When a Ga atom (bonded to 5 O; 3.33 Å from the defect) at an O vacancy (charge 0; the missing O was bonded to 2 Ga and 1 Zn; nearest metals Ga at 1.4 Å, Zn at 1.8 Å, Ga at 2.0 Å, Zn at 3.1 Å and Zn at 3.2 Å) in amorphous Ga-Zn mixed oxide with a molar Ga-to-Zn ratio of 1:1 is calculated with r2SCAN (remark: not checked against measurements; a learned potential made the glass; with the core hole its sign may differ), the Ga 1s BE shift (initial state only) vs. mean Ga BE of the defect-free film is -0.08 eV and the Ga 1s binding energy shift in the initial-state approximation, relative to the same atom without the defect is 0.14 eV.
We ran r2SCAN on a Ga atom (neighbours O at 1.80, 1.83 and 2.02 Å; H at 1.55 Å; nearest metal In at 2.99 Å; 1.55 Å from the defect) at an O vacancy holding two H (charge 0; as two H on metals; the missing O was bonded to 2 Ga; nearest metals Ga at 1.7 Å, Ga at 1.9 Å, Ga at 2.6 Å, In at 3.4 Å and In at 3.5 Å) in amorphous In-Ga mixed oxide with a molar In-to-Ga ratio of 1:2 (remark: not checked against measurements; a learned potential made the glass; includes a lasting rearrangement of the glass; with the core hole its sign may differ) and found that its Ga 1s BE shift (initial state only) vs. mean Ga BE of the defect-free film is 0.14 eV and its Ga 1s binding energy shift in the initial-state approximation, relative to the same atom without the defect is 0.54 eV.
When a Ga atom (bonded to 4 O; to 5 O without the defect; 2.20 Å from the defect) at an O vacancy (charge +2; the missing O was bonded to 4 Ga; nearest metals Ga at 2.2 Å, Ga at 2.3 Å, Ga at 3.1 Å, Ga at 3.1 Å and Ga at 3.1 Å) in amorphous In-Ga oxide (In:Ga = 1:5) is calculated with r2SCAN (remark: not checked against measurements; a learned potential made the glass; includes a lasting rearrangement of the glass; without the cell's charged background, about 0.2 eV higher per unit of positive charge; with the core hole its sign may differ), the Ga 1s BE shift (initial state only) vs. mean Ga BE of the defect-free film is 0.15 eV and the Ga 1s binding energy shift in the initial-state approximation, relative to the same atom without the defect is 0.20 eV.
We ran r2SCAN on a Ga atom (bonded to 4 O; 3.52 Å from the defect) at interstitial H (charge +1; as a hydroxyl; nearest metals Ga at 2.5 Å, Zn at 2.6 Å, Ga at 3.2 Å, Zn at 3.3 Å and Ga at 3.3 Å) in amorphous Ga-Zn mixed oxide with a molar Ga-to-Zn ratio of 2:1 (remark: not checked against measurements; a learned potential made the glass; includes a lasting rearrangement of the glass; without the cell's charged background, about 0.2 eV higher per unit of positive charge; with the core hole its sign may differ) and found that its Ga 1s BE shift (initial state only) vs. mean Ga BE of the defect-free film is 0.07 eV and its Ga 1s binding energy shift in the initial-state approximation, relative to the same atom without the defect is -0.25 eV.
We ran r2SCAN on a Ga atom (bonded to 4 O; 2.46 Å from the defect) at interstitial H (charge +1; as a hydroxyl; nearest metals Ga at 2.5 Å, Zn at 2.5 Å, Zn at 2.6 Å, In at 2.8 Å and Ga at 3.0 Å) in non-crystalline In–Ga–Zn oxide with [In]:[Ga]:[Zn] = 1:2:1 (remark: not checked against measurements; a learned potential made the glass; without the cell's charged background, about 0.2 eV higher per unit of positive charge; with the core hole its sign may differ) and found that its Ga 1s BE shift (initial state only) vs. mean Ga BE of the defect-free film is 0.05 eV and its Ga 1s binding energy shift in the initial-state approximation, relative to the same atom without the defect is 0.19 eV.
When a Ga atom (bonded to 5 O; 1.97 Å from the defect) at an O vacancy (charge +2; the missing O was bonded to 1 In, 1 Ga and 1 Zn; nearest metals Ga at 2.0 Å, Zn at 2.3 Å, In at 2.8 Å, Ga at 3.1 Å and Zn at 3.1 Å) in non-crystalline In–Ga–Zn oxide with [In]:[Ga]:[Zn] = 1:4:1 is calculated with r2SCAN (remark: not checked against measurements; a learned potential made the glass; includes a lasting rearrangement of the glass; without the cell's charged background, about 0.2 eV higher per unit of positive charge; with the core hole its sign may differ), the Ga 1s BE shift (initial state only) vs. mean Ga BE of the defect-free film is -0.12 eV and the Ga 1s binding energy shift in the initial-state approximation, relative to the same atom without the defect is -0.06 eV.
When a Ga atom (bonded to 4 O; to 5 O without the defect; 3.51 Å from the defect) at an O vacancy holding two H (charge 0; as two H on metals; the missing O was bonded to 3 Ga; nearest metals Ga at 1.7 Å, Ga at 1.9 Å, Ga at 2.0 Å, Ga at 3.2 Å and Zn at 3.2 Å) in amorphous Ga-Zn mixed oxide with a molar Ga-to-Zn ratio of 5:1 is calculated with r2SCAN (remark: not checked against measurements; a learned potential made the glass; includes a lasting rearrangement of the glass; with the core hole its sign may differ), the Ga 1s BE shift (initial state only) vs. mean Ga BE of the defect-free film is 0.77 eV and the Ga 1s binding energy shift in the initial-state approximation, relative to the same atom without the defect is 0.90 eV.
We ran r2SCAN on a Ga atom (neighbours O at 1.82, 1.83 and 1.83 Å; H at 1.64 Å; nearest metal Ga at 3.14 Å; 1.64 Å from the defect) at an O vacancy holding two H (charge +2; as one H on metal and a hydroxyl; the missing O was bonded to 1 In and 2 Ga; nearest metals Ga at 1.9 Å, In at 2.1 Å, Ga at 2.5 Å, In at 3.1 Å and Ga at 3.5 Å) in non-crystalline In–Ga–Zn oxide with [In]:[Ga]:[Zn] = 2:3:1 (remark: not checked against measurements; a learned potential made the glass; without the cell's charged background, about 0.2 eV higher per unit of positive charge; with the core hole its sign may differ) and found that its Ga 1s BE shift (initial state only) vs. mean Ga BE of the defect-free film is 0.20 eV and its Ga 1s binding energy shift in the initial-state approximation, relative to the same atom without the defect is 0.51 eV.
We ran r2SCAN on a Ga atom (bonded to 4 O; to 5 O without the defect; 3.38 Å from the defect) at an O vacancy holding one H (charge -1; as H on metal; the missing O was bonded to 1 In, 1 Ga and 1 Zn; nearest metals Zn at 1.9 Å, Ga at 1.9 Å, In at 2.2 Å, Ga at 3.2 Å and In at 3.7 Å) in non-crystalline In–Ga–Zn oxide with [In]:[Ga]:[Zn] = 3:2:1 (remark: not checked against measurements; a learned potential made the glass; metals trap two of the electrons, and in HSE06 such forms are almost never as stable as charge +1; without the cell's charged background, about 0.2 eV higher per unit of positive charge; with the core hole its sign may differ) and found that its Ga 1s BE shift (initial state only) vs. mean Ga BE of the defect-free film is 0.10 eV and its Ga 1s binding energy shift in the initial-state approximation, relative to the same atom without the defect is 0.03 eV.